Computed values

crystal, space group, system, functional, result, measured
HfSn2Se4, "Pbam, no. 55", -, r2SCAN+rVV10, volume per atom 28.4 Å³ per atom, -
HoScS3, "Pnma, no. 62", -, DFT-r2SCAN, "phonon thermal conductivity κ_ph in the direction where it is highest, from the Boltzmann equation with r2SCAN at room temperature 2.27 W/(m K)", -
KSn2Br5, I4/mcm, (310) surface, r2SCAN+rVV10, specific surface energy 0.26 J/m2, -
CoNiSiP, "Pmc2_1, no. 26", -, DFT-r2SCAN, net spin moment 0.00 Bohr magnetons per atom, -
BaRu3O6(001) surface, "Cmcm, no. 63", -, DFT-r2SCAN, specific surface energy 0.86 J/m2, -
Fr2GeO3, "C2/m, no. 12", -, DD-RSH-CAM with spin-orbit coupling, "calculated DD-RSH-CAM direct–fundamental gap difference E_g,dir − E_g 0.06 eV", -
thallium indium selenide (TlInSe2), "R-3m, no. 166", -, DFT-r2SCAN, D_calc 7.27 g/cm³; ΔE vs. competing phases 25 meV/atom; atomization energy per atom 3.04 eV atom⁻¹, "TlInSe2 (tetragonal, I4/mcm): density = 7.18 g/cm³ (single crystal, 293 K)"
Ba2MgTaO6, "Fm-3m, no. 225", -, DFT-r2SCAN, bulk modulus 127 GPa, -
ScMg3Al5C6(2-1-11) surface, "P31m, no. 157", -, DFT-r2SCAN, specific surface energy 1.44 J/m2, -
MnAlNbO5(100) surface, "P-1, no. 2", -, r2SCAN+U, ionization potential (IP) 6.40 eV, -
Ti5V2O13, "P-1, no. 2", temperature: 300, r2SCAN+U, "Γ_4ph/Γ_total of heat-carrying phonons at room temperature (r2SCAN+U, BTE) 9.8 %; phonon mean free path at 50% cumulative lattice thermal conductivity at room temperature (BTE, r2SCAN+U) 24.9 nm", -
TlPbZrNbO6, R3m, -, DFT-r2SCAN, D_calc 8.12 g/cm³; ΔE vs. competing phases 41 meV/atom; atomization energy per atom 5.91 eV atom⁻¹, -